Computed values

GGA-PBEsol gives Ba2SH2 in #164 a calculated band gap of 1.9 eV.
HSE gives a (11-20) slab of AgCl in #160 (8.4 Å film) a calculated band gap of 3.0 eV. Experimentally, bulk AgCl (Fm-3m) has a band gap of 3.33 eV (approximate).
HSE predicts that the (10-10) surface of NiAs-type CoS in P63/mmc (11.4 Å film) has a calculated band gap of 0.0 eV.
WC predicts that a (110) slab of CsBaIrH6 in #216 (8.8 Å film) has a calculated band gap of 2.4 eV.
HSE gives CdZn4O5 in #139 a calculated band gap of 1.4 eV.
HSE03 predicts that a (110) slab of Au2AgZn (about 10 Å thick, with In for the outermost Ag) has a calculated band gap of 0.0 eV.
GGA-PBEsol predicts that Ti6MoWSi8 in #65 has a calculated band gap of 0.0 eV.
GGA-PBEsol predicts that a (010) slab of TeO2 in #43 (10.6 Å film) has a calculated band gap of 3.0 eV. Experiment gives bulk TeO2 (α, P41212) an optical gap of 3.75 eV.
HSE predicts that Ga2BN2P in #44 has a calculated band gap of 2.1 eV.
HISS+SOC gives In4GaP4As in I-4m2 a calculated band gap of 1.6 eV.
HSE predicts that a (001) slab of TaVB3 in #63 (6.1 Å film) has a calculated band gap of 0.0 eV.
r2SCAN+rVV10 gives Cu6AsPS4Se4 in Amm2 a calculated band gap of 0.0 eV.
r²SCAN gives Ag2Zn8Ga in #12 a calculated band gap of 0.0 eV.
HSE gives InNbO4 in C2 a calculated band gap of 4.4 eV.
TASK predicts that Sc4FeBi in #15 has a calculated band gap of 0.0 eV.
rVV10 predicts that an atomically thin sheet of InGa5Te3Se3 in #8 (1 layer) has a calculated band gap of 1.4 eV.
r2SCAN+SOC gives a (11-20) slab of La2Au6Al in #164 (9.4 Å film) a calculated band gap of 0.0 eV.
HSE predicts that a (11-20) slab of CdS in #160 (8.2 Å film) has a calculated band gap of 2.8 eV. In the lab, bulk CdS (phase not stated) shows a band gap of 2.4 eV (direct, bulk).
r2SCAN+D3(BJ)-ATM gives a (010) slab of Ga2Ge2O7 in #14 (14.6 Å film) a calculated band gap of 2.7 eV.
GGA-PBEsol gives the (110) surface of MnFe3PtPd in Pmm2 (6.4 Å film) a calculated band gap of 0.0 eV.
HSE predicts that a (100) slab of Sr3AsBi in #59 (9.6 Å film) has a calculated band gap of 0.7 eV.
BLYP predicts that CrRu5 in #189 has a calculated band gap of 0.0 eV.
evGW@r2SCAN predicts that NaCu3ZrTeSeS2 in #8 has a calculated band gap of 2.4 eV.
r²SCAN gives Hf3ZrTi4Al6 in #44 a calculated band gap of 0.0 eV.
vdW-DF2 gives an atomically thin sheet of Li2ReBr6 in #162 (2 layers) (remark: not the ground state) a calculated band gap of 1.0 eV.
HSE predicts that LiCaGaF6 in #149 has a calculated band gap of 9.1 eV.
HSE predicts that Rb2KAs in #194 has a calculated band gap of 0.5 eV.
HSEsol gives a (101) film of Y3Rh2Sn (about 10 Å thick (on the ordered crystal's own axes), with Ir for the outermost Rh) a calculated band gap of 0.0 eV.
GGA-PBEsol gives the (100) surface of Pt2Ni5 in C2/m (11.9 Å film) a calculated band gap of 0.0 eV.
HISS predicts that the (100) surface of Sr4Sb2N in I4/mmm (7.5 Å film) has a calculated band gap of 0.0 eV.
HSE03 gives a (100) slab of IrCu in #12 (10.7 Å film) a calculated band gap of 0.0 eV.
HSE predicts that LaAg5Zn7 in #5 has a calculated band gap of 0.0 eV.